We ran ωB97X-D3(BJ) on the product complex of the gas-phase ligand exchange BH2CH3 + SiH4 → BH3 + SiH3CH3 (singlet) and found that its Si-C distance (bond that the reaction forms) is 1.86 Å and its Si-C Mayer bond order (bond that the reaction forms) is 1.15. When HF$_2$⁻-mediated Si–O bond scission in the SiO$_2$ model cluster Si(OH)$_2$F-OSiH$_3$ in water (4 further explicit waters, etchant at 1 mol/L, associative path) is calculated with ωB97M-V/C-PCM//B3LYP-D4 (remark: this method missed its lab check; the change with temperature is unreliable), the log10 of the Eyring rate per bond in s⁻¹ (80 °C, 1 mol/L of etchant) is 6.6. We ran ωB97M-V/SMD//B3LYP-D4 on the third intermediate in the aqueous cleavage of the Si-O bond of SiF3-OAl(OH)2(H2O) (a cluster model of a silicate of Al) by OH⁻ (3 further explicit waters, etchant at 1 mol/L, associative path; at this point: adduct) and found that its Si-O Wiberg bond order (bond to the leaving group) is 0.58, its intrinsic atomic orbital charge on the central Si is 2.02 e and its intrinsic atomic orbital charge on the leaving O is -0.88 e. When Mn$_\text{Ti}$ in anatase (titania) (net spin 2 μB at charge +1 and 3 μB at charge 0) is calculated with HISS (remark: the same atoms are lower as another defect; the spin is unsure; may be a broken-symmetry spin state; the host also self-traps holes; such barriers missed their lab check, and real ones can be far lower), the classical capture barrier from the configuration-coordinate curves (hole capture at charge 0) is 0.01 eV and the Marcus capture barrier (hole capture at charge 0) is 0.01 eV. We ran harmonic transition-state theory on rev-vdW-DF2 on the reaction Pt(CH2CHCH2)2* → Pt(CH2CHCH2)(CH2CHCH)* + H* on Si-terminated PtSi(011) (axes b < a < c) precovered with 3.8 N(CH3)2 per nm² (1.58 nm² cell) (remark: this method missed its lab check on clean surfaces' barriers; may be too fast, as any rise to the separated fragments isn't counted) and found that its log10 of the forward rate constant in s⁻¹ (200 °C) is -0.7, its log10 of the forward rate constant in s⁻¹ (300 °C) is 1.7, its log10 of the forward rate constant in s⁻¹ (400 °C) is 3.3 and its log10 of the reaction probability per collision from the gas (300 °C, if the layer doesn't block it) is -1.7. We ran HISS on oxygen vacancy near the Al$_2$O$_3$/GaN(0001) interface (1.1 Å into the amorphous Al2O3 from interface 1, the Ga face, (0001), of GaN against Al2O3) (remark: one site in one model; shallow levels aren't counted; includes a wider rearrangement of the stack; a lower structure may be missing) and found that its stable charge with the Fermi level at the VBM of GaN is 2 e and its stable charge with the Fermi level at the CBM of GaN is 0.00 e. We ran HSE06 on a near-interface Ge dangling bond backed by three Ge, Al$_2$O$_3$ on Ge(001) (0.7 Å into the Ge from interface 1, the upper (001) face of Ge against Al2O3, total charge 0, reaction: Ge-H + H2O → Ge-OH + H2) (remark: one path at one site in one model; an end point may not be fully relaxed; not checked against measurements) and found that its energy of the final state relative to the neutral passivated site alone and H2O in the gas is 0.75 eV. We ran HISS on an interstitial H atom near the interface of a SiO$_2$ layer on Si(110) (0.3 Å into the Si from interface 1, bonded to 1 Si at charge +1, bonded to 1 Si at charge -1) (remark: one site in one model; its rebonding leaves an atom further out short of a bond; the same calculation in HSE06 missed its lab check) and found that its effective correlation energy U (charge 0) is -0.58 eV. When ruthenium substituted on a Si site at the CSL interface between C54-type TiSi$_2$(001) and bcc Ta(110) (most stable site, one solute atom per 1.18 nm², matched at 6:15 surface cells, rotated by 10.7°, Ta strained by 1.6% and 0.2%, with a the shortest axis and c the longest) is calculated with r2SCAN (remark: an idealized interface, with no sites tried inside the Ta), the shortest Ru-Si distance from the solute is 2.41 Å, the shortest Ru-Ta distance from the solute is 2.75 Å, the shortest Ru-Ti distance from the solute is 2.77 Å, the Bader charge of the Ru solute is -1.02 e and the Voronoi volume of the Ru solute is 14.9 Å³. We ran LDA on wurtzite-structure AlN containing 4.17 at.% boron and 4.17 at.% lanthanum relative to total cations (stress-free, one quasi-random Al44B2La2N48 cell, uniform polarization reversal through the layered hexagonal structure) (remark: the same calculation in r2SCAN+rVV10 missed its lab check; real films switch at far lower fields) and found that its intrinsic coercive field from the path's steepest slope (forward) is 31.8 MV/cm and its intrinsic coercive field from the path's steepest slope (backward) is 33.7 MV/cm. When a surface Al atom (bonded to 9 Al, and to C of the adsorbate; 0.1 Å above the adsorbate-free surface's top heavy atom) beside reacted hexafluorobutadiene (split into 2 × F (on Al) and C4F4 (on Al)) on bare Al(111) (coverage 0.91 per nm²) is calculated with PBEsol ΔSCF on r²SCAN+rVV10 geometries (remark: its lab check passed, but had no case like this; other products may be lower), the core-level Al 2p3/2 binding energy (from the Fermi level, calibrated to one measured line) is 72.81 eV and the core-level Al 2p3/2 binding-energy shift (relative to the substrate's own line) is 0.16 eV. When the reaction CH3CH2CHC* → CH3CHCHC* + H* on Si-terminated HfSi(210) (axes b < c < a) is calculated with harmonic transition-state theory on RPBE//rev-vdW-DF2, the log10 of the forward rate constant in s⁻¹ (200 °C) is 7.4, the log10 of the forward rate constant in s⁻¹ (300 °C) is 8.3, the log10 of the forward rate constant in s⁻¹ (400 °C) is 9.0 and the log10 of the backward rate constant in s⁻¹ (300 °C, per site at unit coverages) is 8.6. We ran HSE06 on r²SCAN geometries on a Zn atom (bonded to 4 O at 1.91 to 2.02 Å) in amorphous 3:2:1 indium-gallium-zinc oxide (defect-free, quenched sample 4) (remark: such values missed their lab check; a learned potential made the glass) and found that its quadrupole coupling C_Q of ⁶⁷Zn is -15.9 MHz. When OH on Mo(110) with 1.7 preadsorbed C$_6$H$_6$ per nm² (1.75 nm² cell) is calculated with optB88-vdW//rev-vdW-DF2 (remark: the same calculation in rev-vdW-DF2 missed its lab check on clean surfaces), the formation energy (against H2O(g) and H2(g)) is -1.35 eV. We ran RPBE ΔSCF on r²SCAN+rVV10 geometries on a surface Ir atom (bonded to 9 Ir, and to Se of the adsorbate; 0.1 Å above the adsorbate-free surface's top heavy atom) beside intact adsorbed H2Se on bare Ir(111) slab (coverage 0.98 per nm²) (remark: its lab check passed, but had no case like this; at best metastable, as a reacted form is lower) and found that its core-level Ir 4f7/2 binding energy (from the Fermi level, calibrated to one measured line) is 60.64 eV and its core-level Ir 4f7/2 binding-energy shift (relative to the substrate's own line) is -0.17 eV. We ran rev-vdW-DF2 on the band of the C-H stretch of CH3 bonded to N (2 modes per cell) at the reacting site after the step SiMe3(NMe2) → SiMe3* + NMe2* on bare copper (100) substrate (1.0 nm² cell) (remark: such values missed their lab check in r2SCAN+rVV10; the product may have lower forms) and found that its harmonic wavenumber (intensity-weighted mean) is 2894 cm-1.